Calculated properties

Q: What does r²SCAN give for vacancy-mediated Se diffusion on the Si sublattice in 4H-silicon carbide (path: the lowest for long-range travel within one plane, charge -2) (remark: a rival form or path lies close; not checked against measurements)?
A: The lowest principal value of the saddle's elastic dipole less the ground state's orientation average (positive if it expands the crystal) is -3.3 eV, the middle principal value of the saddle's elastic dipole less the ground state's orientation average (positive if it expands the crystal) is 1.0 eV and the highest principal value of the saddle's elastic dipole less the ground state's orientation average (positive if it expands the crystal) is 15.2 eV.

Task: estimate the r²SCAN result for interstitial W (W$_{\mathrm{i}}$) diffusion in monoclinic hafnium oxide (path: the lowest for long-range travel along one line, charge +2) (remark: a change of spin could lower the barrier; a rival form or path lies close; a doubtful electronic state; not checked against measurements).
Answer: lowest principal value of the saddle's elastic dipole less the ground state's orientation average (positive if it expands the crystal) 0.6 eV, middle principal value of the saddle's elastic dipole less the ground state's orientation average (positive if it expands the crystal) 10.5 eV and highest principal value of the saddle's elastic dipole less the ground state's orientation average (positive if it expands the crystal) 15.9 eV

Q: What does HSE06 give for Pt migration by the interstitial mechanism in diamond cubic Si [Fd-3m] (path: the lowest for long-range travel, charge 0) (remark: an unconfirmed saddle; the same calculation in r2SCAN missed its lab check)?
A: The lowest principal value of the saddle's elastic dipole less the ground state's orientation average (positive if it expands the crystal) is -5.1 eV, the middle principal value of the saddle's elastic dipole less the ground state's orientation average (positive if it expands the crystal) is -2.4 eV and the highest principal value of the saddle's elastic dipole less the ground state's orientation average (positive if it expands the crystal) is -1.5 eV.

Q: What does r²SCAN give for vacancy-mediated N diffusion on the O sublattice in sapphire (alumina) (path: the lowest for long-range travel, charge +1) (remark: a rival form or path lies close; not checked against measurements)?
A: The lowest principal value of the saddle's elastic dipole less the ground state's orientation average (positive if it expands the crystal) is 0.9 eV, the middle principal value of the saddle's elastic dipole less the ground state's orientation average (positive if it expands the crystal) is 11.4 eV and the highest principal value of the saddle's elastic dipole less the ground state's orientation average (positive if it expands the crystal) is 17.5 eV.

Task: estimate the HSE06 result for S migration by the vacancy mechanism in wurtzite AlN [P63mc] (path: the lowest for long-range travel within one plane, on N's site, paired with a vacancy of N, charge +2) (remark: the pair may not be bound; a rival form or path lies close; not checked against measurements).
Answer: lowest principal value of the saddle's elastic dipole less the ground state's orientation average (positive if it expands the crystal) -5.6 eV, middle principal value of the saddle's elastic dipole less the ground state's orientation average (positive if it expands the crystal) 2.7 eV and highest principal value of the saddle's elastic dipole less the ground state's orientation average (positive if it expands the crystal) 12.7 eV